First-principles data

InGaZnO4 quenched into the amorphous state at 270 K ps⁻¹, In atom (neighbours O at 2.08, 2.11, 2.13 and 2.48 Å; H at 1.85 Å; nearest metal Ga at 3.03 Å; 1.85 Å from the defect) at an O vacancy holding one H (charge -1; as H on metal; the missing O was bonded to 2 In and 1 Ga; nearest metals Ga at 1.6 Å, In at 2.1 Å, In at 2.7 Å, Ga at 3.5 Å and Ga at 3.6 Å); LAK on r2SCAN geometries (remark: such values missed their lab check, which had only other elements; a learned potential made the glass; it may ionize in a larger cell; metals trap two of the electrons, and in HSE06 such forms are almost never as stable as charge +1); ¹¹⁵In NMR quadrupolar coupling parameter C_Q: -134 MHz; asymmetry ηQ of the quadrupole coupling tensor: 0.75